First-principles data

SiSrZn (P6₃/mmc)
functional: TM
E_form: -0.43 eV atom⁻¹

KSbTe₂ (R3̄m)
functional: HSE06 hybrid DFT
E_form: -0.57 eV atom⁻¹